Simulation summary

Formula & Case & Functional & Remark & Result \\
\hline
bare tungsten(110) & reaction Hf(NEtMe)4 → C12H31HfN4* + H* (by C-H scission; Hf(NEtMe)4 = tetrakis(ethylmethylamido)hafnium) at a full inhibitor layer of butanethiol (bound by BuSH → C4H9S* + ½ H2; 6.1 per nm²), supercell area 1.48 nm², p$_{gas}$ = 10 Pa & transition-state theory on optB88-vdW//r2SCAN+rVV10 & not checked against measurements; from a constrained structure, not a true saddle; the final products' energy is unknown; with estimated vibrations & log10 of the net rate per site in s⁻¹ at 150 °C, for this reaction in the absence of competing ones -75.6; log10 of the net rate per site in s⁻¹ at 250 °C, for this reaction in the absence of competing ones -62.5; log10 of the net rate per site in s⁻¹ at 350 °C, for this reaction in the absence of competing ones -53.6 \\
amorphous HfO$_{2}$ film surface with an areal OH density of 6.7/nm² & reaction O-H* + Si2H6 → O-SiH2(SiH3)* + H2, supercell area 1.19 nm², p$_{gas}$ = 10 Pa & transition-state theory on HSE06-D3(BJ)//r2SCAN+rVV10 & r2SCAN+rVV10 missed its lab check on sticking probabilities; one patch of a glass that a learned potential made & log10 of the net rate per site in s⁻¹ at 150 °C, for this reaction in the absence of competing ones -0.1; log10 of the net rate per site in s⁻¹ at 250 °C, for this reaction in the absence of competing ones -0.1; log10 of the net rate per site in s⁻¹ at 350 °C, for this reaction in the absence of competing ones -0.1; log10 of the net rate per site in s⁻¹ at 450 °C, for this reaction in the absence of competing ones -0.1 \\
bare Ru(0001) & reaction Ru(tmm)(CO)3 → C7H5O3Ru* + H* (by C-H scission; Ru(tmm)(CO)3 = tricarbonyl(trimethylenemethane)ruthenium) at a full inhibitor layer of butanoic acid (bound by nPrCOOH → C4H7O2* + ½ H2; 6.3 per nm²), less one molecule per cell,, 1.57 nm² cell, gas at 10 Pa & transition-state theory on optB88-vdW//r2SCAN+rVV10 & not checked against measurements; assumes that the H is carried off; from a constrained structure, not a true saddle; the inhibitors move aside, over an unknown barrier; the top may be a constrained point on the way into the layer; with estimated vibrations & log10 of the net rate per site in s⁻¹ at 150 °C, for this reaction in the absence of competing ones -20.9; log10 of the net rate per site in s⁻¹ at 250 °C, for this reaction in the absence of competing ones -17.2; log10 of the net rate per site in s⁻¹ at 350 °C, for this reaction in the absence of competing ones -14.7 \\
amorphous InGaZnO4 with 6.9 OH per nm² & reaction Hf(OtBu)4 → Hf(OtBu)3* + OtBu* (with one of the surface's OH pulled off it and onto the Hf in the product's settled form; Hf(OtBu)4 = tetrakis(tert-butoxo)hafnium), 2.33 nm² cell, gas at 10 Pa & transition-state theory on HSE06-D3(BJ)//r2SCAN+rVV10 & r2SCAN+rVV10 missed its lab check on sticking probabilities; a lower path may exist; includes a rearrangement of the surface; one patch of a glass that a learned potential made; the adsorbed molecule has a nearly broken bond; the product can fall back, so it assumes a further step that takes 1 s; the slab has a lower form; with estimated vibrations & log10 of the net rate per site in s⁻¹ at 150 °C, for this reaction in the absence of competing ones -10.5; log10 of the net rate per site in s⁻¹ at 250 °C, for this reaction in the absence of competing ones -8.7; log10 of the net rate per site in s⁻¹ at 350 °C, for this reaction in the absence of competing ones -7.6; log10 of the net rate per site in s⁻¹ at 450 °C, for this reaction in the absence of competing ones -7.6 \\
disordered RuO$_{2}$ layer on Ru(0001), with 3.8 OH per nm² (a model of ruthenium's native oxide) & reaction Ru(EtCp)2 → C14H17Ru* + H* (by C-H scission; Ru(EtCp)2 = bis(ethylcyclopentadienyl)ruthenium) at a full inhibitor layer of butanethiol (bound by BuSH + OH* → C4H9S* + H2O; 3.8 per nm²), less one molecule per cell,, supercell area 1.57 nm², p$_{gas}$ = 10 Pa & transition-state theory on r2SCAN+rVV10 & not checked against measurements; an unconfirmed saddle; its electronic state is in doubt; one patch of a glass that a learned potential made; the product can fall back, so it assumes a further step that takes 1 s; the reference layer relaxed to a lower form; with estimated vibrations & log10 of the net rate per site in s⁻¹ at 150 °C, for this reaction in the absence of competing ones -27.2; log10 of the net rate per site in s⁻¹ at 250 °C, for this reaction in the absence of competing ones -24.8; log10 of the net rate per site in s⁻¹ at 350 °C, for this reaction in the absence of competing ones -23.1 \\
amorphous WO3 with 4.1 OH per nm² (a model of tungsten's native oxide) & reaction C5H13O3Si* + H* → C5H14O3Si at a full inhibitor layer of trimethoxy(propyl)silane (bound by Si(nPr)(OMe)3 + H* → SiC5H13O2* + CH4O; 2.0 per nm²), 1.46 nm² cell & transition-state theory on optB88-vdW//r2SCAN+rVV10 & r2SCAN+rVV10 missed its lab check on layers' densities and losses; one patch of a glass that a learned potential made; other bonds change too; the reference surface relaxed to a lower form & log10 of the net rate per site in s⁻¹ at 150 °C, for this reaction in the absence of competing ones -10.2; log10 of the net rate per site in s⁻¹ at 250 °C, for this reaction in the absence of competing ones -4.6; log10 of the net rate per site in s⁻¹ at 350 °C, for this reaction in the absence of competing ones -1.5; log10 of the net rate per site in s⁻¹ at 450 °C, for this reaction in the absence of competing ones 0.5 \\
clean TiN(100) & reaction [C6H6N]* + Ru(cymene)(chd) → [C6H6N]Ru(cymene)* + chd (Ru(cymene)(chd) = (1,3-cyclohexadiene)(p-cymene)ruthenium) at a full inhibitor layer of aniline (bound by aniline → C6H6N* + ½ H2; 4.5 per nm²), less one molecule per cell,, supercell area 1.78 nm², p$_{gas}$ = 10 Pa & transition-state theory on rev-vdW-DF2//r2SCAN+rVV10 & not checked against measurements; a spectator ligand has slipped on or left its metal; an unconfirmed saddle; its electronic state is in doubt; with estimated vibrations & log10 of the net rate per site in s⁻¹ at 150 °C, for this reaction in the absence of competing ones -26.4; log10 of the net rate per site in s⁻¹ at 250 °C, for this reaction in the absence of competing ones -21.8; log10 of the net rate per site in s⁻¹ at 350 °C, for this reaction in the absence of competing ones -18.7 \\
Si(100)-(2×1), with one H on each dimer atom & reaction Si-H* + SnCl4 → Si-SnCl3* + HCl, 1.18 nm² cell, gas at 10 Pa & transition-state theory on r2SCAN+rVV10 & this method missed its lab check on sticking probabilities; an approximate top, which may be no true saddle & log10 of the net rate per site in s⁻¹ at 150 °C, for this reaction in the absence of competing ones -9.2; log10 of the net rate per site in s⁻¹ at 250 °C, for this reaction in the absence of competing ones -7.3; log10 of the net rate per site in s⁻¹ at 350 °C, for this reaction in the absence of competing ones -6.0; log10 of the net rate per site in s⁻¹ at 450 °C, for this reaction in the absence of competing ones -5.0 \\
bare copper(111) & reaction Ru(tmm)(CO)3 → Ru(tmm)(CO)2* + CO* (Ru(tmm)(CO)3 = tricarbonyl(trimethylenemethane)ruthenium) at a full inhibitor layer of butanoic acid (bound by nPrCOOH → C4H7O2* + ½ H2; 6.1 per nm²), less one molecule per cell,, supercell area 1.48 nm², p$_{gas}$ = 10 Pa & transition-state theory on optB88-vdW//r2SCAN+rVV10 & not checked against measurements; an unconfirmed saddle; the inhibitors move aside, over an unknown barrier; the product can fall back, so it assumes a further step that takes 1 s; with estimated vibrations & log10 of the net rate per site in s⁻¹ at 150 °C, for this reaction in the absence of competing ones -36.6; log10 of the net rate per site in s⁻¹ at 250 °C, for this reaction in the absence of competing ones -32.1; log10 of the net rate per site in s⁻¹ at 350 °C, for this reaction in the absence of competing ones -29.1 \\
α-cristobalite SiO2(101) with 4.9 NH2 per nm² & reaction Mo(CO)6 → MoC6O6(NH2)* (in which the surface's Si-N bond parts, with what it took from the surface in brackets), 1.63 nm² cell, gas at 10 Pa & transition-state theory on rev-vdW-DF2//r2SCAN+rVV10 & this method missed its lab check on sticking probabilities; the product can fall back, so it assumes a further step that takes 1 s; the slab has a lower form; the surface is metastable, as it has a lower form; with estimated vibrations & log10 of the net rate per site in s⁻¹ at 150 °C, for this reaction in the absence of competing ones -13.0; log10 of the net rate per site in s⁻¹ at 250 °C, for this reaction in the absence of competing ones -10.8; log10 of the net rate per site in s⁻¹ at 350 °C, for this reaction in the absence of competing ones -10.8; log10 of the net rate per site in s⁻¹ at 450 °C, for this reaction in the absence of competing ones -11.1 \\
4H-SiC(0001) surface with each outermost Si atom capped by a single H & reaction Si-H* + Hf(NEtMe)4 → Si-Hf(NEtMe)3* + HNEtMe (Hf(NEtMe)4 = tetrakis(ethylmethylamido)hafnium), supercell area 1.56 nm², p$_{gas}$ = 10 Pa & transition-state theory on ωB97M-V//r2SCAN+rVV10 & r2SCAN+rVV10 missed its lab check on sticking probabilities; a lower path may exist; on the hexagonally stacked one of this polytype's two terraces; the saddle may be that of another motion & log10 of the net rate per site in s⁻¹ at 150 °C, for this reaction in the absence of competing ones -16.6; log10 of the net rate per site in s⁻¹ at 250 °C, for this reaction in the absence of competing ones -14.3; log10 of the net rate per site in s⁻¹ at 350 °C, for this reaction in the absence of competing ones -12.8; log10 of the net rate per site in s⁻¹ at 450 °C, for this reaction in the absence of competing ones -11.7 \\
hydroxylated monoclinic ZrO$_{2}$(-111), with 4.5 bridging OH per nm², carrying the product of O-H* + MoOCl$_{4}$ → O-MoOCl$_{3}$* + HCl & reaction MoOCl3* + H2 → MoHOCl2* + HCl, supercell area 1.33 nm², p$_{gas}$ = 10 Pa & transition-state theory on rev-vdW-DF2//r2SCAN+rVV10 & not checked against measurements & log10 of the net rate per site in s⁻¹ at 150 °C, for this reaction in the absence of competing ones -11.5; log10 of the net rate per site in s⁻¹ at 250 °C, for this reaction in the absence of competing ones -8.8; log10 of the net rate per site in s⁻¹ at 350 °C, for this reaction in the absence of competing ones -7.0; log10 of the net rate per site in s⁻¹ at 450 °C, for this reaction in the absence of competing ones -5.7 \\